## Au2BaGeSe2S2 (C2, monoclinic)
r2SCAN+rVV10 and r2SCAN results
remark: signs depend on the cell's orientation
piezoelectric stress coefficient e34: -0.07 C/m²
piezoelectric stress coefficient e36: -0.05 C/m²

## Bi3Se5O14F (P21, monoclinic)
r²SCAN results
remark: signs depend on the cell's orientation
piezoelectric stress coefficient e14: -0.03 C/m²
piezoelectric stress coefficient e16: 0.08 C/m²
piezoelectric stress coefficient e21: 0.08 C/m²
piezoelectric stress coefficient e22: 0.06 C/m²
piezoelectric stress coefficient e23: -0.10 C/m²
piezoelectric stress coefficient e25: 0.14 C/m²

## InZnAgTe3 (Cm, monoclinic)
r2SCAN+rVV10 and r2SCAN results
remark: signs depend on the cell's orientation
piezoelectric stress coefficient e31: -0.04 C/m²
piezoelectric stress coefficient e32: 0.02 C/m²
piezoelectric stress coefficient e33: -0.04 C/m²
piezoelectric stress coefficient e35: -0.03 C/m²

## Zr2ON2 (P1)
r²SCAN results
remark: signs depend on the cell's orientation
piezoelectric stress coefficient e31: -0.10 C/m²
piezoelectric stress coefficient e32: 0.05 C/m²
piezoelectric stress coefficient e33: -0.05 C/m²
piezoelectric stress coefficient e34: 0.09 C/m²
piezoelectric stress coefficient e35: 0.07 C/m²
piezoelectric stress coefficient e36: 0.02 C/m²

## zinc bichromate (P21, monoclinic)
r²SCAN results
remark: signs depend on the cell's orientation
piezoelectric stress coefficient e34: -0.09 C/m²
piezoelectric stress coefficient e36: 0.04 C/m²

## Ga2Te2Se (Cc)
r2SCAN+rVV10 and r2SCAN results
remark: signs depend on the cell's orientation
piezoelectric stress coefficient e11: 0.17 C/m²
piezoelectric stress coefficient e12: 0.03 C/m²
piezoelectric stress coefficient e13: -0.01 C/m²
piezoelectric stress coefficient e15: 0.10 C/m²
piezoelectric stress coefficient e24: 0.10 C/m²
piezoelectric stress coefficient e26: 0.07 C/m²

## LaNiBi (F-43m)
r²SCAN results
remark: signs depend on the cell's orientation
piezoelectric stress coefficient e14: 0.26 C/m²

## InLaGeS4 (P21, monoclinic)
r2SCAN+rVV10 and r2SCAN results
remark: signs depend on the cell's orientation
piezoelectric stress coefficient e34: -0.01 C/m²
piezoelectric stress coefficient e36: -0.10 C/m²

## fresnoite-type V3Rb2O8
r2SCAN+U and HSE06 results
remark: signs depend on the cell's orientation
piezoelectric stress coefficient e15: 0.35 C/m²
piezoelectric stress coefficient e31: 0.09 C/m²
piezoelectric stress coefficient e33: 0.27 C/m²

## ZnS (P3m1)
r²SCAN results
remark: signs depend on the cell's orientation
piezoelectric stress coefficient e15: -0.08 C/m²
piezoelectric stress coefficient e22: -0.08 C/m²
piezoelectric stress coefficient e31: -0.08 C/m²
piezoelectric stress coefficient e33: 0.16 C/m²

## Cu2Y2O2SeS (P4mm, tetragonal)
r²SCAN results
remark: signs depend on the cell's orientation
piezoelectric stress coefficient e15: 0.38 C/m²
piezoelectric stress coefficient e31: 0.13 C/m²
piezoelectric stress coefficient e33: 0.21 C/m²

## Ge2B2O5 (P1)
r²SCAN results
remark: signs depend on the cell's orientation
piezoelectric stress coefficient e11: -0.04 C/m²
piezoelectric stress coefficient e12: -0.04 C/m²
piezoelectric stress coefficient e13: -0.49 C/m²
piezoelectric stress coefficient e14: -0.11 C/m²
piezoelectric stress coefficient e15: -0.21 C/m²
piezoelectric stress coefficient e16: 0.06 C/m²